Simulation summary

Formula; Case; Theory; Remark; Result
the aqueous cleavage of the Si-N bond of Si(OH)3-NHSiF3 (a cluster model of silicon nitride) by HF2⁻; 3 further explicit waters, etchant at 1 mol/L, associative path; ωB97M-V/SMD//B3LYP-D4; "this method missed its lab check; the change with temperature is unreliable; a lower path may exist; ωB97M-V's Si-N barriers are far below those from measured etch rates"; "ΔG‡ at 80 °C (maximum rise in G from the reactants or any prior minimum) 82.7 kJ/mol; log10 of the reaction rate per bond in 1/s from the Eyring equation at 80 °C with 1 M etchant 0.6"
SOCl2 adsorbed on β-Si3N4(0001) with 6.0 NH2 and 6.0 NH per nm²; coverage 0.67 per nm², intact; r2SCAN+rVV10; -; "min. nonbonded d(S···N), S in adsorbate, N in surface 2.91 angstrom; largest adsorption-induced change in S-Cl bond length 0.054 angstrom; largest adsorption-induced change in S-O bond length 0.003 angstrom"
free-standing h-BN monolayer with an Ni adatom; -; HSE; not checked against measurements; binding energy of the free neutral atom to the sheet (positive if bound) 0.15 eV
cation-codoped polar orthorhombic ZrO2 containing Ga (3.12% of cation sites) and Nb (3.12% of cation sites); stress-free, one quasi-random Zr30GaNbO64 cell, uniform polarization reversal with the polar and spacer layers swapping roles; r²SCAN; "not checked against measurements; another path to the same state is lower"; transition-state energy for polarization switching, relative to the initial polar state 57.5 meV per formula unit